DFT results

Crystal, Symmetry, System, Method, Remark, Electron effective mass [m_e]
CaLi₄As₂, R3̄m, -, r²SCAN, -, 0.41
N, C2/c, P = 4 GPa, BEEF-vdW, -, 1.74
CaZnV₂O₇, C2, -, r²SCAN, -, 2.22
C4H10, P21/c, -2.4% biaxial strain in the (001) plane, r2SCAN+D3(BJ), doubtful: two programs disagree under rVV10, 1.99
In2GaAl2P5, I-4m2, -, HSE, doubtful, 0.34
Cu₂InAlO₄, P2/m, (100)-plane biaxial strain: -1%, GGA-PBEsol, -, 0.57
AgGaSe₂O₈, C2/m, +1.2% axial strain in the [001] direction, r²SCAN, -, 0.42
tetragonal tungsten bronze K₃Li₂Nb₅O₁₅, P4/mbm, -, r²SCAN, -, 0.54